metal-ferroelectric-metal stack of (001)-oriented P4mm KNbO₃ and Ir(001) electrodes at zero bias, 16 cation planes thick, ending in NbO2 below and KO above, fcc Ir strained to fit the film, abrupt single-domain model, polarized toward the top interface, reached by spontaneous reversal from the opposite polarity, at the interface that the polarization points away from
functional: r2SCAN+rVV10
remark: not checked against measurements
interplanar distance from the film's interfacial cation layer to the nearest electrode plane: 2.11 Å
buckling of the first electrode layer: 0.01 Å
Q_Bader/A of the electrode's nearer half: 0.18 e/nm²
mean QTAIM charge of the outermost O atoms in the film: -1.14 e
Δz_max of the film's O beyond its outermost cations: 0.03 Å

zero-bias MIM junction of FE HfO₂(001) (Pca2_1) with W(110) on both sides, 8 cation planes thick, bcc W strained to fit the film, abrupt single-domain model, polarization counted from cubic fluorite, with 1/2 O removed and 1/2 N added for each outermost cation at its top interface, polarized toward the top interface, at the interface that the polarization points toward
functional: r2SCAN+rVV10
remark: not checked against measurements; the film reconstructed here
interplanar distance from the film's interfacial cation layer to the nearest electrode plane: 2.49 Å
buckling of the first electrode layer: 0.33 Å
Q_Bader/A of the electrode's nearer half: 1.95 e/nm²
mean QTAIM charge of the outermost N atoms in the film: -1.55 e
mean QTAIM charge of the outermost O atoms in the film: -1.28 e
Δz_max of the film's N beyond its outermost cations: 1.28 Å

short-circuited metal/ferroelectric/metal stack of wurtzite Al₀.₆₇Sc₀.₃₃N (0001) on Pt(111), topped by Au(111), 8 cation planes thick, ordered alloy with zigzag chains of the rarer cation, fcc Pt and fcc Au strained to fit the film, abrupt single-domain model, polarized away from the top interface, at the interface that the polarization points away from
functional: r2SCAN+rVV10
remark: not checked against measurements
interplanar distance from the film's interfacial cation layer to the nearest electrode plane: 2.75 Å
buckling of the first electrode layer: 0.34 Å
Q_Bader/A of the electrode's nearer half: 0.99 e/nm²
mean QTAIM charge of the outermost N atoms in the film: -1.89 e
Δz_max of the film's N beyond its outermost cations: 0.56 Å

a shorted capacitor of polar (Pca21) ZrO2 (001) between W(110) electrodes, 8 cation planes thick, bcc W strained to fit the film, abrupt single-domain model, polarization counted from cubic fluorite, with 1/2 O removed for each outermost cation at its top interface, polarized away from the top interface, at the interface that the polarization points toward
functional: r2SCAN+rVV10
remark: not checked against measurements
interplanar distance from the film's interfacial cation layer to the nearest electrode plane: 2.55 Å
buckling of the first electrode layer: 0.34 Å
Q_Bader/A of the electrode's nearer half: -0.05 e/nm²
mean QTAIM charge of the outermost O atoms in the film: -1.26 e
Δz_max of the film's O beyond its outermost cations: 0.91 Å

zero-bias MIM junction of FE ZrO₂(111) (Pca2_1) with Ru(0001) on both sides, 6 cation planes thick, hcp Ru strained to fit the film, abrupt single-domain model, polarization counted from cubic fluorite, with 1/2 O added for each outermost cation at its top interface, polarized away from the top interface, at the interface that the polarization points away from
functional: r2SCAN+rVV10
remark: not checked against measurements
interplanar distance from the film's interfacial cation layer to the nearest electrode plane: 3.19 Å
buckling of the first electrode layer: 0.26 Å
Q_Bader/A of the electrode's nearer half: 5.00 e/nm²
mean QTAIM charge of the outermost O atoms in the film: -1.18 e
Δz_max of the film's O beyond its outermost cations: 2.09 Å

shorted thin-film capacitor of wurtzite-structured Ga₀.₆₇Sc₀.₃₃N(0001) with N-terminated ZrN(111) as top and bottom electrodes, 8 cation planes thick, ordered alloy with zigzag chains of the rarer cation, rock-salt ZrN strained to fit the film, abrupt single-domain model, at the interface that the polarization points toward
functional: r2SCAN+rVV10
remark: not checked against measurements; an electrode reconstructed
interplanar distance from the film's interfacial cation layer to the nearest electrode plane: 2.02 Å
buckling of the first electrode layer: 0.01 Å
Q_Bader/A of the electrode's nearer half: -3.81 e/nm²
mean QTAIM charge of the outermost N atoms in the film: -1.69 e
Δz_max of the film's N beyond its outermost cations: -0.53 Å

shorted capacitor of wurtzite Al0.67Sc0.33N (0001) on Pt(111) and under Nb-ended NbN(111), 8 cation planes thick, ordered alloy with zigzag chains of the rarer cation, fcc Pt and rock-salt NbN strained to fit the film, abrupt single-domain model, polarized away from the top interface, at the interface that the polarization points toward
functional: r2SCAN+rVV10
remark: not checked against measurements; the top electrode is strained by up to 5.0%
interplanar distance from the film's interfacial cation layer to the nearest electrode plane: 2.41 Å
buckling of the first electrode layer: 0.08 Å
Q_Bader/A of the electrode's nearer half: -5.34 e/nm²
mean QTAIM charge of the outermost N atoms in the film: -2.18 e
Δz_max of the film's N beyond its outermost cations: -0.49 Å

wurtzite Zn₀.₆₇Mg₀.₃₃O(0001) capacitor with short-circuited Cu(111) electrodes, 8 cation planes thick, ordered alloy with zigzag chains of the rarer cation, fcc Cu strained to fit the film, abrupt single-domain model, at the interface that the polarization points away from
functional: r2SCAN+rVV10
remark: not checked against measurements
interplanar distance from the film's interfacial cation layer to the nearest electrode plane: 2.66 Å
buckling of the first electrode layer: 0.44 Å
Q_Bader/A of the electrode's nearer half: 2.87 e/nm²
mean QTAIM charge of the outermost O atoms in the film: -1.32 e
Δz_max of the film's O beyond its outermost cations: 0.71 Å

FE KNbO₃ (tetragonal, P4mm, (001) orientation) between the Ru-terminated faces of two RuAl(001) electrodes shorted together, 16 cation planes thick, ending in NbO2 below and KO above, CsCl-type RuAl strained to fit the film, abrupt single-domain model, polarized toward the top interface, at the interface that the polarization points toward
functional: r2SCAN+rVV10
remark: not checked against measurements; the electrode is strained by up to 5.8%
interplanar distance from the film's interfacial cation layer to the nearest electrode plane: 2.48 Å
buckling of the first electrode layer: 0.35 Å
Q_Bader/A of the electrode's nearer half: 0.92 e/nm²
mean QTAIM charge of the outermost O atoms in the film: -1.14 e
Δz_max of the film's O beyond its outermost cations: 0.22 Å

metal-ferroelectric-metal stack of (001)-oriented P4mm PbZr₀.₅Ti₀.₅O₃ and Ir(001) electrodes at zero bias, 17 cation planes thick, ending in (Zr,Ti)O2, ordered alloy, fcc Ir strained to fit the film, abrupt single-domain model, at the interface that the polarization points away from
functional: r2SCAN+rVV10
remark: not checked against measurements
interplanar distance from the film's interfacial cation layer to the nearest electrode plane: 2.29 Å
buckling of the first electrode layer: 0.00 Å
Q_Bader/A of the electrode's nearer half: 1.49 e/nm²
mean QTAIM charge of the outermost O atoms in the film: -1.14 e
Δz_max of the film's O beyond its outermost cations: 0.25 Å